Within transition-state theory on r2SCAN+rVV10, the reaction [C2H3O2]* + AlMe3 → Me* + [C2H3O2]AlMe2* (AlMe3 = trimethylaluminium) at a full inhibitor layer of acetic acid (bound by AcOH → C2H3O2* + ½ H2; 7.6 per nm²) on bare Ru(0001) surface (supercell area 1.57 nm², p_gas = 10 Pa) (remark: not checked against measurements; a chelated product may be lower; the product can fall back, so it assumes a further step that takes 1 s; with estimated vibrations) is found to have a log10 of net reaction events per site per second at 150 °C, disregarding competing reactions of -9.7, a log10 of net reaction events per site per second at 250 °C, disregarding competing reactions of -8.1 and a log10 of net reaction events per site per second at 350 °C, disregarding competing reactions of -7.9.